Relaxed structures from a DFT study of one F atom on free-standing monolayer h-BN with a four-atom hole (one N and its three neighbours) whose 6 rim atoms each carry one H

They can include metastable forms, forms that only their symmetry keeps from distorting, and reference structures, such as a clean host or a free molecule. Many lattices were held, and may come from another functional. Learned potentials proposed many of the starting structures, and made any amorphous part.

A sheet (33 B, 1 F, 6 H and 35 N atoms, net moment 1 μB), relaxed in r2SCAN+rVV10:
75
Lattice="14.9898 0 0 -7.4949 12.9816 0 0 0 14" pbc="T T F"
H 1.226 1.419 5.49
H 13.499 1.48 5.66
N 1.229 2.345 5.889
N -1.305 2.313 6.206
B -0.014 2.988 6.194
B 2.508 2.925 6.279
N 3.736 2.165 6.427
N 2.51 4.344 6.53
B 3.754 0.719 6.577
B 6.257 0.715 6.645
N 6.252 2.159 6.649
B 4.999 2.88 6.572
N 0.01 4.359 6.601
B 1.261 5.067 6.628
N -2.488 12.977 6.603
N 5.008 4.323 6.66
B 3.763 5.052 6.673
H 7.938 11.27 6.662
B -2.484 11.533 6.707
N -4.942 12.94 6.739
N 0.009 12.974 6.737
N 8.76 2.152 6.838
B 7.51 2.873 6.762
N 7.51 4.316 6.82
B 6.26 5.039 6.807
B -1.243 5.058 6.809
N -1.237 6.494 6.835
N 1.262 6.497 6.77
N 3.759 6.485 6.819
B 0.012 7.214 6.809
B 2.51 7.21 6.835
N -2.488 8.645 6.838
N 0.009 8.652 6.822
B -3.737 9.362 6.848
B -1.241 9.371 6.803
N -6.186 10.778 6.812
N -3.721 10.799 6.765
N -1.237 10.812 6.752
B -4.967 11.514 6.77
B 0.01 11.533 6.779
H 1.698 0.45 6.945
B 8.753 0.71 6.854
B 10.029 2.856 6.931
N 10.016 4.31 6.918
B 8.761 5.034 6.902
B 11.268 5.033 6.927
N -3.735 6.481 6.91
B -2.491 7.207 6.872
N 2.504 8.646 6.921
B 1.256 9.371 6.869
N 1.253 10.81 6.871
N -2.471 4.333 6.952
N 6.256 6.478 6.95
N 8.754 6.48 6.967
B 5.005 7.2 6.957
B 7.503 7.206 7.036
B 10.007 7.199 6.956
N -4.986 8.641 6.956
B 8.749 9.361 6.995
B 2.494 11.528 7.024
N 2.492 12.966 7.027
N 11.264 2.134 7.071
N 4.993 8.631 7.124
B 3.745 9.359 7.082
B 11.223 0.708 7.248
B 12.6 2.839 7.211
N 7.497 8.651 7.178
N 3.728 10.796 7.182
B 6.229 9.339 7.368
B 4.937 11.498 7.544
N 4.9 12.928 7.607
N 6.12 10.716 7.772
H 13.185 0.472 7.958
H 6.932 11.17 8.162
F 13.167 2.581 8.51

A sheet (33 B, 1 F, 6 H and 35 N atoms, net moment 1 μB), relaxed in r2SCAN+rVV10:
75
Lattice="14.9898 0 0 -7.4949 12.9816 0 0 0 14" pbc="T T F"
H 1.5 1.688 5.495
H 13.73 1.291 6.147
N 1.304 2.367 6.223
N -1.247 2.27 6.394
B -0.011 2.977 6.441
B 12.494 2.89 6.806
N -0.005 4.36 6.801
N -2.497 4.327 6.932
B -1.254 5.061 6.921
B 1.256 5.063 6.943
H 7.937 11.277 6.864
B 6.256 0.714 6.982
N 3.748 2.148 7.018
N 11.279 2.142 7.047
N 6.252 2.155 6.992
B 4.985 2.867 7.009
B 7.501 2.874 7.04
N 2.49 4.339 7.021
N 4.994 4.318 7.047
B 3.743 5.039 7.034
N -1.252 6.494 7.024
N 1.248 6.496 7.012
B -0.003 7.214 7.026
N 0 8.651 7.047
B -1.248 9.371 7.042
N -6.191 10.78 7.025
N -3.728 10.802 7.047
N -1.239 10.81 7.015
B -2.485 11.532 7.015
B 0.007 11.533 7.029
N -2.482 12.97 6.984
N 0.013 12.974 7.002
B 3.767 0.721 7.056
B 8.755 0.712 7.058
N 8.759 2.155 7.056
B 10.013 2.869 7.053
N 7.497 4.318 7.088
N 10 4.315 7.059
B 6.244 5.037 7.11
B 8.745 5.039 7.111
B 11.242 5.043 7.05
N 3.748 6.486 7.07
N 11.243 6.482 7.116
B -2.5 7.209 7.076
B 2.502 7.208 7.077
N -2.496 8.646 7.072
N 2.496 8.645 7.141
B -3.745 9.364 7.095
B 1.25 9.37 7.093
N 1.252 10.81 7.092
B -4.974 11.521 7.059
N -4.947 12.944 7.135
B 2.425 2.839 7.218
N 6.245 6.48 7.202
N 8.742 6.483 7.184
B 4.992 7.2 7.192
B 9.993 7.203 7.176
N 9.994 8.642 7.185
B 8.74 9.363 7.207
B 2.495 11.529 7.204
N 2.506 12.972 7.166
B 11.247 0.709 7.294
B 7.491 7.209 7.261
N 4.984 8.634 7.333
B 3.738 9.359 7.286
H 1.71 0.458 7.4
N 7.486 8.655 7.385
N 3.726 10.798 7.359
B 6.22 9.343 7.568
B 4.936 11.502 7.696
N 4.913 12.938 7.69
H 13.239 0.463 7.955
N 6.112 10.727 7.958
H 6.925 11.182 8.342
F 1.869 2.513 8.505

A sheet (33 B, 1 F, 6 H and 35 N atoms, net moment 1 μB), relaxed in r2SCAN+rVV10:
75
Lattice="14.9898 0 0 -7.4949 12.9816 0 0 0 14" pbc="T T F"
H 1.198 1.287 5.929
N 1.254 2.288 6.04
B -0.002 2.943 6.22
H 13.84 1.235 6.282
N -1.249 2.244 6.265
B 2.497 2.899 6.367
N 0.001 4.372 6.412
N 2.508 4.346 6.501
B 1.254 5.066 6.497
N 3.737 2.164 6.584
B 12.507 2.871 6.603
N -2.498 4.329 6.627
B -1.25 5.056 6.551
N -1.25 6.497 6.635
N 1.254 6.503 6.619
B 0.003 7.216 6.646
N 5.011 0.001 6.714
B 6.256 0.722 6.722
N 6.248 2.167 6.739
B 4.987 2.884 6.671
N 5.001 4.331 6.709
B 3.75 5.055 6.666
B -2.497 7.207 6.727
B 2.5 7.211 6.749
N -2.49 8.646 6.744
N 0.002 8.654 6.704
B -1.243 9.372 6.718
N -1.233 10.815 6.722
N 7.503 0.001 6.758
B 3.751 0.726 6.768
B 7.503 2.887 6.809
N 7.499 4.329 6.841
N 10.001 4.322 6.814
B 11.251 5.046 6.754
B 6.248 5.051 6.834
N -3.746 6.489 6.793
N 3.75 6.493 6.782
B -3.735 9.365 6.821
B 1.247 9.372 6.792
N -3.698 10.795 6.812
N 1.244 10.814 6.828
B -2.476 11.536 6.752
B 0.008 11.542 6.758
B 8.751 0.718 6.856
N 11.274 2.145 6.886
N 8.755 2.163 6.857
B 10.023 2.87 6.853
B 8.749 5.048 6.864
N 8.743 6.496 6.932
B 4.991 7.209 6.95
B 9.998 7.21 6.896
N 2.49 8.646 6.855
N -4.992 8.652 6.932
H 8.037 11.442 6.935
B -4.928 11.515 6.936
N 6.246 6.492 6.957
B 7.492 7.229 7.035
B 8.741 9.385 7.043
N -6.159 10.803 6.958
B 2.482 11.53 7.003
N -4.91 12.936 7.031
N 2.491 12.977 6.994
N 4.978 8.639 7.127
B 3.726 9.36 7.063
B 11.246 0.711 7.154
N 7.487 8.669 7.198
N 3.692 10.787 7.183
H 1.663 0.329 7.3
F 0.003 0.093 7.412
B 6.213 9.363 7.387
B 4.892 11.493 7.545
N 4.869 12.924 7.59
H 13.289 0.344 7.77
N 6.076 10.726 7.792
H 6.863 11.298 8.071

A sheet (33 B, 1 F, 6 H and 35 N atoms, net moment 1 μB), relaxed in r2SCAN+rVV10:
75
Lattice="14.9898 0 0 -7.4949 12.9816 0 0 0 14" pbc="T T F"
F 5.422 10.883 5.39
H 12.983 0.391 5.934
B 4.987 11.438 6.605
N 4.85 12.915 6.571
B 11.24 0.703 7.039
H 1.281 1.258 7.045
N 11.259 2.16 7.178
N 3.732 10.774 7.183
H 13.757 1.231 7.325
N -1.219 2.239 7.29
N 1.278 2.238 7.282
B 0.024 2.922 7.331
B 12.505 2.897 7.269
B 10.02 2.884 7.374
N -2.489 4.344 7.381
N 0.018 4.356 7.446
B 3.746 9.351 7.402
B 2.517 11.537 7.396
N 2.521 12.974 7.384
B 8.777 0.72 7.523
N 8.771 2.164 7.489
B 2.526 2.882 7.547
N 10.009 4.334 7.465
B -1.238 5.061 7.463
B 1.27 5.054 7.524
B 11.255 5.061 7.467
B 2.513 7.201 7.546
N 2.508 8.642 7.501
N 4.997 8.635 7.523
B 7.523 2.885 7.595
N 2.52 4.328 7.585
N 5.019 4.323 7.635
N 7.517 4.331 7.594
B 3.767 5.04 7.609
B 6.268 5.046 7.619
B 8.762 5.058 7.568
N -3.737 6.503 7.588
N -1.236 6.5 7.557
N 1.266 6.493 7.557
N 3.763 6.481 7.565
N 6.264 6.495 7.622
N 8.752 6.509 7.65
B -2.484 7.219 7.619
B 0.015 7.213 7.577
B 5.009 7.195 7.567
N 0.019 8.655 7.62
B 1.264 9.373 7.559
N 1.278 10.814 7.573
N 7.533 0 7.662
B 6.284 0.721 7.736
N 6.275 2.164 7.698
B 5.018 2.878 7.701
B 7.502 7.234 7.68
B 10.006 7.225 7.684
N -2.477 8.656 7.722
B -1.227 9.376 7.706
B 6.212 9.372 7.685
N 6.011 10.853 7.706
B 0.034 11.54 7.671
N 3.765 2.155 7.759
N -4.984 8.662 7.825
N 7.482 8.699 7.781
B -3.722 9.375 7.838
N -1.21 10.817 7.763
N 5.044 0 7.865
B 8.761 9.396 7.915
B -2.452 11.538 7.877
B 3.799 0.723 7.987
N -3.692 10.808 7.962
N -6.154 10.802 8.142
H 7.976 11.331 8.111
B -4.922 11.528 8.164
N -4.863 12.944 8.325
H 1.799 0.461 8.595
H 5.999 11.322 8.61
